Simulation summary

AuK₃Se₂ (No. 167), neutral Se-on-Au antisite, 24-atom host supercell by LDA => net magnetic moment of the simulation cell (spin only) 1 μ_B, highest spin moment of any atom 0.328 μ_B
ZnS (Cm), Ru substituting for Zn (site 3 of 5), 1 in 15 by PBEsol (remark: doubtful: a missing or small moment may come from starting with too little spin, or none) => net magnetic moment of the simulation cell (spin only) 2 μ_B, highest spin moment of any atom 0.995 μ_B
Mg2MnIr5B2 (P4/mbm), Cu substituting for Ir (4-fold site), 1 in 20 by r2SCAN (remark: not the ground state; doubtful) => net magnetic moment of the simulation cell (spin only) 14.02 μ_B
Hf3PtS8, neutral Hf vacancy (site 1 of 2) in a sheet, 36-atom cell by PBEsol (remark: doubtful: the moment doesn't fit the electron count, so bands are partly filled on this k-mesh) => net magnetic moment of the simulation cell (spin only) 1 μ_B, highest spin moment of any atom 0.137 μ_B
SSe₇Zn₈ (No. 160), neutral Zn vacancy (site 8 of 8), 48-atom host supercell by PBEsol+D3 (remark: doubtful: the moment doesn't fit the electron count, so bands are partly filled on this k-mesh) => net magnetic moment of the simulation cell (spin only) 0.692 μ_B, highest spin moment of any atom 0.063 μ_B
CaNa₂O₄Zn₂ (No. 12), substitutional Au on the Zn site, substituted fraction x = 1/6 by PBEsol+D3(BJ) => net magnetic moment of the simulation cell (spin only) 1 μ_B, highest spin moment of any atom 0.250 μ_B
Al₂CaTe₄ (No. 97), substitutional Sb on the Te site, substituted fraction x = 1/16 by PBEsol+D3 => net magnetic moment of the simulation cell (spin only) 1 μ_B, highest spin moment of any atom 0.558 μ_B
NaAgMnTe2 (P3m1), As substituting for Te (next to 1 Ag and 3 Mn), 1 in 12 by r2SCAN (remark: not the ground state) => net magnetic moment of the simulation cell (spin only) 29.01 μ_B, highest spin moment of any atom 4.527 μ_B
Mg2MnO3 (C2/m), In substituting for Mg, 1 in 8 by GAM (remark: doubtful) => net magnetic moment of the simulation cell (spin only) 0.019 μ_B, highest spin moment of any atom 4.389 μ_B
tau-manganese aluminum (No. 123), substitutional Lu on the Mn site, substituted fraction x = 1/16 by r2SCAN (remark: doubtful) => net magnetic moment of the simulation cell (spin only) 42.08 μ_B
LiZrRhSn (F-43m), Ni substituting for Rh, 1 in 8 by PBEsol (remark: doubtful: the moment doesn't fit the electron count, so bands are partly filled on this k-mesh) => net magnetic moment of the simulation cell (spin only) 0.716 μ_B, highest spin moment of any atom 0.093 μ_B
CdI₄V, neutral vanadium-on-I antisite (next to 1 Cd and 2 V) in a sheet, 36-atom host supercell by WC => net magnetic moment of the simulation cell (spin only) 18 μ_B, highest spin moment of any atom 2.977 μ_B
stannite CZSiS, substitutional In on the Zn site, substituted fraction x = 1/4 by r2SCAN (remark: doubtful) => net magnetic moment of the simulation cell (spin only) 0.111 μ_B, highest spin moment of any atom 0.029 μ_B
AsGaIn₃P₃ (No. 38), neutral P vacancy (next to 1 Ga and 3 In), 32-atom host supercell by r2SCAN (remark: doubtful) => net magnetic moment of the simulation cell (spin only) 0.333 μ_B, highest spin moment of any atom 0.038 μ_B
Al₂O₇V₂ (No. 15), neutral vanadium vacancy, 44-atom host supercell by mTASK => net magnetic moment of the simulation cell (spin only) 3 μ_B, highest spin moment of any atom 1.058 μ_B
potassium tetraiodoaurate(III) (No. 14), neutral K vacancy, 24-atom host supercell by r2SCAN => net magnetic moment of the simulation cell (spin only) 1 μ_B, highest spin moment of any atom 0.133 μ_B